DFT results

When NiPtSi2 (space group No. 11) is calculated with r2SCAN, the rms displacement at 298 K (Si, a) is 0.072 Å, the rms displacement at 298 K (Si, b) is 0.071 Å and the rms displacement at 298 K (Si, c) is 0.071 Å. When PdGeS3 (space group C2/m) is calculated with r2SCAN+rVV10, the rms displacement at 298 K (S, a) is 0.139 Å, the rms displacement at 298 K (S, b) is 0.094 Å and the rms displacement at 298 K (S, c) is 0.118 Å. We ran r2SCAN+U on Mo2O12Y5 (space group No. 31) and found that its rms displacement at 298 K (Y, a) is 0.062 Å, its rms displacement at 298 K (Y, b) is 0.064 Å, its rms displacement at 298 K (Y, c) is 0.067 Å, its rms displacement at 298 K (Mo, a) is 0.055 Å, its rms displacement at 298 K (Mo, b) is 0.058 Å and its rms displacement at 298 K (Mo, c) is 0.068 Å. When Cs2S2O8 (space group P21/c) is calculated with r2SCAN, the rms displacement at 298 K (O, a) is 0.190 Å, the rms displacement at 298 K (O, b) is 0.207 Å and the rms displacement at 298 K (O, c) is 0.188 Å. When CuMg30AlO32 (space group P4/mmm) is calculated with r2SCAN, the rms displacement at 298 K (Cu, c) is 0.112 Å, the rms displacement at 298 K (Cu, perpendicular to c) is 0.095 Å, the rms displacement at 298 K (Mg, c) is 0.064 Å, the rms displacement at 298 K (Mg, perpendicular to c) is 0.063 Å, the rms displacement at 298 K (Al, c) is 0.052 Å and the rms displacement at 298 K (Al, perpendicular to c) is 0.063 Å. When CoGe2MgO6 (space group No. 2) is calculated with r2SCAN+U, the rms displacement at 298 K (Mg, a) is 0.071 Å, the rms displacement at 298 K (Mg, b) is 0.080 Å, the rms displacement at 298 K (Mg, c) is 0.080 Å, the rms displacement at 298 K (Co, a) is 0.067 Å, the rms displacement at 298 K (Co, b) is 0.071 Å and the rms displacement at 298 K (Co, c) is 0.071 Å. We ran r2SCAN+U on β-FeNaO2 and found that its rms displacement at 298 K (Na, a) is 0.119 Å, its rms displacement at 298 K (Na, b) is 0.107 Å, its rms displacement at 298 K (Na, c) is 0.128 Å, its rms displacement at 298 K (Fe, a) is 0.083 Å, its rms displacement at 298 K (Fe, b) is 0.082 Å and its rms displacement at 298 K (Fe, c) is 0.087 Å. When Bi2Cu2O4Se2Y (space group No. 139) is calculated with r2SCAN+rVV10, the rms displacement at 298 K (Y, c) is 0.085 Å, the rms displacement at 298 K (Y, perpendicular to c) is 0.067 Å, the rms displacement at 298 K (Bi, c) is 0.077 Å, the rms displacement at 298 K (Bi, perpendicular to c) is 0.072 Å, the rms displacement at 298 K (Cu, c) is 0.123 Å and the rms displacement at 298 K (Cu, perpendicular to c) is 0.110 Å.